First-principles data

InCuSrS3 in Cmcm by AM05 -> calculated largest Eg near the Fermi energy 0.631 eV, calculated occupied-unoccupied gap 0.631 eV
Sn6AuCo in R-3, platinum-on-gold substitution (PtAu), 1 out of 4 by DFT (LDA) (remark: doubtful: it includes the strain energy of another functional's geometry) -> substitution energy -0.38 eV